Calculated properties

When HfSn2PtS8 [P3m1, trigonal] ((0001) in-plane biaxial strain of +3.6%) is calculated with evGW0@PBEsol, the onset of strong absorption (10 per μm) is 2.406 eV, the reflectance at 589 nm is 31.48 %, the refractive index at 589 nm is 3.504, the extinction coefficient at 589 nm is 0.411, the refractive index at 193 nm is 2.459 and the extinction coefficient at 193 nm is 1.845.
When Cs5AuO2Te [P4/mmm] (-1.5% uniaxial strain along [001]) is calculated with HSE06, the onset of strong absorption (10 per μm) is 3.221 eV, the reflectance at 589 nm is 10.70 %, the refractive index at 589 nm is 1.972, the extinction coefficient at 589 nm is 0.000, the refractive index at 193 nm is 1.447 and the extinction coefficient at 193 nm is 0.549.
When Pb2Zn2SeTe3 [P-4m2, tetragonal] is calculated with r²SCAN, the onset of strong absorption (10 per μm) is 1.643 eV, the reflectance at 589 nm is 36.79 %, the refractive index at 589 nm is 3.828, the extinction coefficient at 589 nm is 0.956, the refractive index at 193 nm is 1.338 and the extinction coefficient at 193 nm is 1.702.
When CsCaSbCl6 [P312] (+1% biaxial strain in the (0001) plane) is calculated with HSE06, the onset of strong absorption (10 per μm) is 4.482 eV, the reflectance at 589 nm is 7.647 %, the refractive index at 589 nm is 1.764, the extinction coefficient at 589 nm is 0.000, the refractive index at 193 nm is 2.376 and the extinction coefficient at 193 nm is 0.609.
We ran DD-RSH-CAM on ordered Hf0.25Zr0.75O2 [I-42m, tetragonal] and found that its onset of strong absorption (10 per μm) is 6.996 eV, its reflectance at 589 nm is 12.31 %, its refractive index at 589 nm is 2.081, its extinction coefficient at 589 nm is 0.000, its refractive index at 193 nm is 2.527 and its extinction coefficient at 193 nm is 0.000.
We ran SCAN on PdGeS3 [C2/m, monoclinic] and found that its onset of strong absorption (10 per μm) is 2.234 eV, its reflectance at 589 nm is 31.92 %, its refractive index at 589 nm is 3.571, its extinction coefficient at 589 nm is 0.292, its refractive index at 193 nm is 2.206 and its extinction coefficient at 193 nm is 1.509.
We ran LAK on RaPtCl6 [R-3m, rhombohedral] (under biaxial strain of +1.5% in the (0001) plane, other dimensions fixed) and found that its onset of strong absorption (10 per μm) is 2.949 eV, its reflectance at 589 nm is 14.60 %, its refractive index at 589 nm is 2.236, its extinction coefficient at 589 nm is 0.001, its refractive index at 193 nm is 1.273 and its extinction coefficient at 193 nm is 0.502.
When SbVO4 [I4_1/a, tetragonal] is calculated with r²SCAN, the onset of strong absorption (10 per μm) is 1.478 eV, the reflectance at 589 nm is 25.72 %, the refractive index at 589 nm is 2.853, the refractive index at 193 nm is 2.443 and the extinction coefficient at 193 nm is 1.674.
When AgInOS [P2_1/c, monoclinic] is calculated with HSE03, the onset of strong absorption (10 per μm) is 2.857 eV, the reflectance at 589 nm is 21.42 %, the refractive index at 589 nm is 2.681, the extinction coefficient at 589 nm is 0.314, the refractive index at 193 nm is 1.886 and the extinction coefficient at 193 nm is 1.531.
As measured, unstrained Mg2SiO4 (olivine) has a refractive index of 1.651 (at 589 nm, mean index). When Mg2SiO4 [P-3m1, trigonal] (uniaxial strain ε = -1.5% along [1-100]) is calculated with HSE06, the onset of strong absorption (10 per μm) is 7.769 eV, the reflectance at 589 nm is 5.411 %, the refractive index at 589 nm is 1.606, the extinction coefficient at 589 nm is 0.000, the refractive index at 193 nm is 1.762 and the extinction coefficient at 193 nm is 0.000.
We ran HSE06 on cubic inverse perovskite Ca3GeO (P = 2 GPa) and found that its onset of strong absorption (10 per μm) is 1.444 eV, its reflectance at 589 nm is 32.07 %, its refractive index at 589 nm is 3.242, its extinction coefficient at 589 nm is 1.047, its refractive index at 193 nm is 0.939 and its extinction coefficient at 193 nm is 1.552.
As measured, unstrained SeO2 (P42/mbc) has a refractive index of 1.76 (at 589 nm). We ran HSE06+D3(BJ) on alpha-SeO2 (under +6.75% shear between [110] and [001]) and found that its onset of strong absorption (10 per μm) is 5.450 eV, its reflectance at 589 nm is 11.38 %, its refractive index at 589 nm is 2.018, its extinction coefficient at 589 nm is 0.000, its refractive index at 193 nm is 2.723 and its extinction coefficient at 193 nm is 1.207.